Computed values

## AgAsF6 (silver hexafluoroarsenate(V)) in Fm-3m
r²SCAN+rVV10 results
magnetic moment per atom: 0.0 Bohr magnetons per atom

## Sr2ScRuO6 in C2/m
r²SCAN+rVV10 results
magnetic moment per atom: 0.0 Bohr magnetons per atom

## RbYS2 in R-3m
r2SCAN results
magnetic moment per atom: 0.0 Bohr magnetons per atom

## K2NaFeO3 in C2/m
r2SCAN results
magnetic moment per atom: 0.0 Bohr magnetons per atom

## V7Zn in R-3m
r2SCAN results
remark: the magnetic order is undecided
magnetic moment per atom: 0.1 Bohr magnetons per atom

## La2Au12Ga7 in P-6
r2SCAN results
magnetic moment per atom: 0.0 Bohr magnetons per atom

## NiPdSi2 in P2_1/m
PBEsol results
magnetic moment per atom: 0.0 Bohr magnetons per atom

## Dy4Cu3Ga in Im-3m
r2SCAN results
remark: 4f moments left out
magnetic moment per atom: 0.0 Bohr magnetons per atom